First-principles data

DFT-r2SCAN predicts that Ir1 O3 Ru1 (Pm, no. 6) has an enthalpy of formation of -0.89 eV atom⁻¹.

DFT-r2SCAN predicts that ZnAl2Se4 (C2/m) has an enthalpy of formation of -0.82 eV atom⁻¹.